First-principles data

| Compound | Symmetry | Case | Functional | Remark | Surface energy [J/m2] |
|---|---|---|---|---|---|
| (110)-oriented RhIr2 surface | I4/mmm | thickness t = 9.5 Å | MS0 | doubtful: it includes the strain energy of another functional's geometry | 3.24 |